LuTiO3 [Cc, no. 9] by DFT-HSE06 -> theoretical band gap 1.56 eV
Bi24O33(AsO4)2 [P222, no. 16] by DFT-HSE06 -> theoretical band gap 2.77 eV
Ca2UPuN4 [P2/m, no. 10] by DFT-r2SCAN -> theoretical band gap 0.00 eV
Ag3Mn3TiS8 [R-3m, no. 166] by DFT-r2SCAN -> theoretical band gap 0.00 eV
C4H8O8V [Aea2, no. 41] by DFT-HSE06 -> theoretical band gap 4.43 eV
C8H12CuN6O6 [P-1, no. 2] by r2SCAN+rVV10 -> theoretical band gap 1.49 eV
CaY4Se5 [I4/m] by DFT-HSE06 -> theoretical band gap 0.00 eV
CaCu2O3 [Cmmm, no. 65] by r2SCAN+U -> theoretical band gap 1.56 eV
C14H15FN4O4 [P-1] by DFT-HSE06 -> theoretical band gap 4.13 eV
OsF7 [P-1, no. 2] by DFT-HSE06 -> theoretical band gap 1.50 eV
La7Ta3W4O30 [P-1, no. 2] by DFT-HSE06 -> theoretical band gap 4.92 eV
FeNi4Ru [P-1] by DFT-HSE06 -> theoretical band gap 0.00 eV
K2SrCu3F12 [R-3m, no. 166] by DFT-HSE06 -> theoretical band gap 0.00 eV
CsK2SrCl5 [Immm, no. 71] by DFT-HSE06 -> theoretical band gap 5.90 eV
Y3BiO6 [Cmc21, no. 36] by DFT-HSE06 -> theoretical band gap 2.73 eV
K2NaCu2Cl6 [C2/m, no. 12] by DFT-HSE06 -> theoretical band gap 0.08 eV
U3Ni3Sb4 [I-43d, no. 220] by DFT-HSE06 -> theoretical band gap 0.95 eV [observed: band gap 0.27 eV (Y3Au3Sb4 type, polycrystal, thermal gap from exp(Eg/2kT) fit above about 230 K, resistivity and Hall effect)]
K3NS2O6·H2O [P-1, no. 2] by DFT-HSE06 -> theoretical band gap 6.55 eV
Ba5Gd8Zn4O21 [I4/m, no. 87] by DFT-HSE06 -> theoretical band gap 4.74 eV
Li2CePuCl8 [P2/m, no. 10] by DFT-HSE06 -> theoretical band gap 3.63 eV
Ca5Si2As6 [Pbam, no. 55] by DFT-HSE06 -> theoretical band gap 0.73 eV
Cs2Rb2CdP2 [R-3m, no. 166] by DFT-HSE06 -> theoretical band gap 1.40 eV
Sr5Bi2 [C2/c, no. 15] by DFT-HSE06 -> theoretical band gap 0.00 eV
Ag2WO4 [Pnnm, no. 58] by DFT-HSE06 -> theoretical band gap 2.90 eV [observed: Ag2WO4 (β): optical gap 2.93 eV (powder, UV-vis diffuse reflectance)]